Computed values

Ca2In3Sn [Pmm2]
functional: r²SCAN
C44: 4.6 GPa
C55: 32.7 GPa
C66: 32.4 GPa

Ti5Si2Sb2 [Cmce, orthorhombic]
functional: r²SCAN
C11: 210 GPa
C12: 86.6 GPa
C13: 75.4 GPa
C22: 232 GPa
C23: 51.2 GPa
C33: 232 GPa

PdNb2Ta7 [P-1, triclinic]
functional: r²SCAN
C44: 60.8 GPa
C55: 60.4 GPa
C66: 61.0 GPa
C14: -1.5 GPa
C15: 0.8 GPa
C16: -4.4 GPa

Ba3Sb2S7 [C2/c, monoclinic]
functional: r²SCAN+rVV10
C44: 15.0 GPa
C55: 18.4 GPa
C66: 14.0 GPa
C15: 3.0 GPa
C25: 0.4 GPa
C35: 1.0 GPa

SnLa6As2Te3 [C2/m, monoclinic]
functional: r²SCAN+rVV10
C46: -9.8 GPa

RuLaGe2 [P21/m, monoclinic]
functional: r²SCAN
C11: 204 GPa
C12: 73.6 GPa
C13: 70.9 GPa
C22: 160 GPa
C23: 69.3 GPa
C33: 201 GPa

C6H10N8O8Zn3 [P21/c, monoclinic]
functional: r²SCAN+rVV10
C44: 8.9 GPa
C55: 4.6 GPa
C66: 32.0 GPa
C15: 10.4 GPa
C25: 6.7 GPa
C35: 2.0 GPa

Ag2AlTe3 [Cc]
functional: r²SCAN+rVV10
C11: 64.2 GPa
C12: 43.5 GPa
C13: 40.3 GPa
C22: 69.2 GPa
C23: 38.4 GPa
C33: 67.3 GPa

Ni2ScLaSi4 [Amm2, orthorhombic]
functional: r²SCAN
C44: 68.6 GPa
C55: 77.5 GPa
C66: 61.6 GPa

Ba2Cu2USe5 [C2/m]
functional: r²SCAN+rVV10
C11: 71.5 GPa
C12: 39.8 GPa
C13: 39.2 GPa
C22: 103 GPa
C23: 23.5 GPa
C33: 81.5 GPa

Al2Cu2TeS3 [C2, monoclinic]
functional: r²SCAN
C46: 0.4 GPa

Rh [P63/mmc, hexagonal]
functional: r²SCAN
C11: 499 GPa
C12: 181 GPa
C13: 167 GPa
C33: 516 GPa
C44: 116 GPa

In2YbS4 [Cccm, orthorhombic]
functional: r²SCAN
C11: 139 GPa
C12: 19.4 GPa
C13: 25.3 GPa
C22: 59.0 GPa
C23: 22.7 GPa
C33: 73.6 GPa

Al7Ag5 [Pmm2, orthorhombic]
functional: r²SCAN
C11: 150 GPa
C12: 84.1 GPa
C13: 71.1 GPa
C22: 151 GPa
C23: 71.7 GPa
C33: 150 GPa

Ru2FeAl [Fm-3m]
functional: r²SCAN
C11: 363 GPa
C12: 166 GPa
C44: 157 GPa

RhLi4H5 [I4/mmm, tetragonal]
functional: r²SCAN
C11: 77.4 GPa
C12: 23.6 GPa
C13: 36.7 GPa
C33: 118 GPa
C44: 47.6 GPa
C66: 34.1 GPa

VMnNi4 [C2/m]
functional: r²SCAN
C46: -46.4 GPa

HfVGe [P4/nmm]
functional: r²SCAN
C11: 200 GPa
C12: 148 GPa
C13: 80.5 GPa
C33: 312 GPa
C44: 106 GPa
C66: 159 GPa

Pd4Se [P-421c, tetragonal]
functional: r²SCAN
C11: 204 GPa
C12: 117 GPa
C13: 130 GPa
C33: 183 GPa
C44: 40.0 GPa
C66: 46.1 GPa

C14H9Cl2N [P-1]
functional: r²SCAN+rVV10
C11: 19.2 GPa
C12: 9.4 GPa
C13: 8.8 GPa
C22: 15.8 GPa
C23: 8.5 GPa
C33: 23.7 GPa

GaAu3Ba [P4/nmm, tetragonal]
functional: r²SCAN
C11: 84.8 GPa
C12: 55.6 GPa
C13: 68.3 GPa
C33: 106 GPa
C44: 27.8 GPa
C66: 41.8 GPa

Ni8Fe [I4/mmm, tetragonal]
functional: r²SCAN
C11: 393 GPa
C12: 88.5 GPa
C13: 176 GPa
C33: 307 GPa
C44: 151 GPa
C66: 65.9 GPa

MoSi2-type PdZr2 [I4/mmm, tetragonal]
functional: r²SCAN
C11: 210 GPa
C12: 86.0 GPa
C13: 107 GPa
C33: 155 GPa
C44: 62.8 GPa
C66: 44.8 GPa

In3AuBa4 [P4/mmm, tetragonal]
functional: r²SCAN
C11: 39.9 GPa
C12: 17.9 GPa
C13: 18.9 GPa
C33: 36.6 GPa
C44: 16.0 GPa
C66: 22.2 GPa

CrV3P6O24 [R3, rhombohedral]
functional: r²SCAN+U
C15: 1.7 GPa

Pt5Pd4Rh2 [C2/m, monoclinic]
functional: r²SCAN
C44: 113 GPa
C55: 67.6 GPa
C66: 119 GPa
C15: -29.9 GPa
C25: 4.9 GPa
C35: 29.1 GPa

CrP [Pnma, orthorhombic]
functional: r²SCAN
C11: 170 GPa
C12: 16.1 GPa
C13: 50.4 GPa
C22: 173 GPa
C23: 50.5 GPa
C33: 216 GPa

Ga5MnSc [P4/mmm, tetragonal]
functional: r²SCAN
C11: 153 GPa
C12: 16.1 GPa
C13: 66.2 GPa
C33: 135 GPa
C44: 55.3 GPa
C66: 38.3 GPa

Pd9Ta2Mg [I4/mmm, tetragonal]
functional: r²SCAN
C11: 255 GPa
C12: 163 GPa
C13: 148 GPa
C33: 243 GPa
C44: 92.9 GPa
C66: 110 GPa

γ-MoBi2O6
functional: r²SCAN
C11: 114 GPa
C12: 40.1 GPa
C13: -5.7 GPa
C22: 96.5 GPa
C23: 17.8 GPa
C33: 101 GPa

Y2MnPd3Si4 [P-4m2]
functional: r²SCAN
C11: 200 GPa
C12: 74.8 GPa
C13: 95.4 GPa
C33: 216 GPa
C44: 77.1 GPa
C66: 60.5 GPa

Y8As3S4 [C2/m, monoclinic]
functional: r²SCAN
C11: 199 GPa
C12: 27.6 GPa
C13: 28.6 GPa
C22: 193 GPa
C23: 29.0 GPa
C33: 192 GPa